DFT results

r²SCAN run on Li1 Os4 Ta3 in I41/amd, #141 finished: net moment = 0.00 μB per atom
r²SCAN+rVV10 run on Cs1 P3 Si17 in Pmmn, #59 finished: net moment = 0.00 μB per atom
r²SCAN run on Fe4 Mn4 Si7 in I4/mmm, #139 finished: net moment = 1.16 μB per atom
HSE06 run on F10 K9 Rb3 Si1 Te3 in R32, #155 finished: net moment = 0.00 μB per atom
r²SCAN+U run on F1 Fe1 O3 Sr2 in P4/nmm, #129 finished: net moment = 0.00 μB per atom
r²SCAN run on Th2Co2In in Immm finished: net moment = 0.25 μB per atom
r²SCAN run on Co5Rh6Ge in P-3m1 finished: net moment = 1.04 μB per atom
r²SCAN run on N10 Sc5 Ta3 in C2/m, #12 finished: net moment = 0.00 μB per atom
r²SCAN run on Ge6 Ni6 P1 in Pmn21, #31 finished: net moment = 0.00 μB per atom
r²SCAN+U run on Cl4 K2 Ti1 in Pbam, #55 finished: net moment = 0.00 μB per atom
HSE06 run on O24 Pd1 Ti11 in C222, #21 finished: net moment = 0.00 μB per atom
r²SCAN+rVV10 run on Rb4Ge12Si11 in Pm-3n finished: net moment = 0.00 μB per atom
r²SCAN+rVV10 run on CsTaW8Se6S12 in P63/mmc finished: net moment = 0.00 μB per atom
r²SCAN run on Ba3AcMnFeTi2O12 in I41/amd finished: net moment = 0.00 μB per atom
r²SCAN+rVV10 run on O5 V2 in P1, #1 finished: net moment = 0.00 μB per atom
r²SCAN+rVV10 run on Ba2 Cu4 La1 in R-3m, #166 finished: net moment = 0.00 μB per atom
r²SCAN+rVV10 run on Ba4 Cs1 Li3 Sb3 in P-6m2, #187 (remark: the magnetic order is undecided) finished: net moment = 0.14 μB per atom
r²SCANh run on F1 Mg16 N23 Sb8 in P1, #1 finished: net moment = 0.00 μB per atom
r²SCAN+rVV10 run on Hf1 Pd1 S2 in P3m1, #156 finished: net moment = 0.00 μB per atom
PBEsol run on Sr3SiO5 in Pa-3 finished: net moment = 0.00 μB per atom
r²SCAN+rVV10 run on Pb26BeS27 in I4/mmm finished: net moment = 0.00 μB per atom
r²SCAN+rVV10 run on Pt1 Te8 in R-3, #148 finished: net moment = 0.00 μB per atom
r²SCAN run on Cu1 Na1 Nb2 S4 in P3m1, #156 finished: net moment = 0.00 μB per atom
r²SCAN run on In1 O4 Sb1 in P2/c, #13 finished: net moment = 0.00 μB per atom
r²SCANh run on CuAu-type In0.5Ga0.5P finished: net moment = 0.00 μB per atom
r²SCAN+rVV10 run on Al2 S4 Sn1 in Pnna, #52 finished: net moment = 0.00 μB per atom
r²SCAN+U+rVV10 run on La2Cu(SeO3)4 in P21/c finished: net moment = 0.00 μB per atom
r²SCAN run on C7 La3 Nb4 in Immm, #71 finished: net moment = 0.00 μB per atom
r²SCAN run on Co3 Pd2 Ru1 in P21/m, #11 finished: net moment = 1.16 μB per atom
r²SCAN run on B8 N24 Na1 Sr23 in P4/mmm, #123 (remark: the magnetic order is undecided) finished: net moment = 0.02 μB per atom
r²SCAN+rVV10 run on Ba1 Mo1 Se32 Sn30 in P1, #1 finished: net moment = 0.00 μB per atom
HSE06+D3 run on In1 Si1 Te3 in R-3, #148 finished: net moment = 0.00 μB per atom